We ran the study of a defect (r2SCAN+rVV10, against HSE06's band edges) on Ge on Te's site in Mg3HgTe4 [P-43m] and found that its defect's formation energy in mid-gap, under the growth that favours it is 3.06 eV.